Crystal; Functional; Remark; Bond dissociation energy (BDE) at 0 K [eV]
gas-phase dissociation Ti(NH2)(NMe2) → Ti(NMe2) + NH2; ωB97M-V//ωB97X-D3(BJ); "not checked against measurements; a structure keeps a stray imaginary mode; a ground state's spin is unsure"; 4.05
gas-phase dissociation MoO2Cl2(SMe2) → MoOCl2(SMe2) + O; B2GP-PLYP-D3(BJ)//ωB97X-D3(BJ); "not checked against measurements; a ground state's spin is unsure"; 5.86
gas-phase dissociation InMeI2 → InI2 + CH3; PBE0-D3(BJ)//ωB97X-D3(BJ); not checked against measurements; 2.40
FeI2(CO) → FeI2 + CO (gas phase); CCSD(T)//ωB97X-D3(BJ); not checked against measurements; 0.58
vapor-phase elimination of atomic F from RuF2(NH2) to give RuF(NH2); r2SCAN-D4//ωB97X-D3(BJ); "not checked against measurements; a ground state's spin is unsure"; 4.13
vapor-phase elimination of atomic Cl from GeCl(OH)2 to give Ge(OH)2; ωB97M-V//ωB97X-D3(BJ); not checked against measurements; 1.79
gas-phase dissociation SnCl3(NMe2) → SnCl3 + NMe2; ωB97M-V//ωB97X-D3(BJ); not checked against measurements; 2.47
the gas-phase dissociation BrF3 → BrF2 + F; B2GP-PLYP-D3(BJ)//ωB97X-D3(BJ); not checked against measurements; 2.24
gas-phase dissociation LaH(NHMe)2 → LaH(NHMe) + NHMe; r2SCAN-D4//ωB97X-D3(BJ); not checked against measurements; 3.55
Br + F dissociation channel of the isolated BrF molecule; CCSD(T)//ωB97X-D3(BJ); not checked against measurements; 2.49
vapor-phase elimination of atomic Cl from GaCl(OH2) to give Ga(OH2); CCSD(T)//ωB97X-D3(BJ); not checked against measurements; 4.82
gas-phase dissociation GaCl(NMe2) → GaCl + NMe2; B2GP-PLYP-D3(BJ)//ωB97X-D3(BJ); not checked against measurements; 0.92